Computed values

formula & space group & theory & calculated band gap [eV] \\
\hline
SrCaNCl & R3m & HSE06@PBE & 3.4 \\